Computed values

| Crystal | Symmetry | Functional | Remark | Energy of mixing from AlSCl and AlSeCl in the P3m1 structure [meV/atom] |
|---|---|---|---|---|
| Al2SeSCl2 | Pm | B3LYP | doubtful: it includes the strain energy of another functional's geometry | 2.511 |